Simulation summary

## near-interfacial Cu_i defect in an a-Al$_2$O$_3$/a-InGa$_3$Zn$_2$O$_8$ stack, depth of 1.0 Å in amorphous InGa$_3$Zn$_2$O$_8$ from interface 2, 4 O neighbor(s) in charge state +3, 2 O neighbor(s) in charge state +1
hybrid DFT (HSE06) results
remark: one site in one model; the glass itself may hold the carrier; includes a wider rearrangement of the stack; the defect moves or rebonds away from this site; not converged with the cell's size
thermodynamic transition level ε(+2/+1) relative to the valence band maximum of amorphous Al$_2$O$_3$: 2.24 eV
(+2/+1) charge transition level below the CBM of amorphous Al$_2$O$_3$: 3.20 eV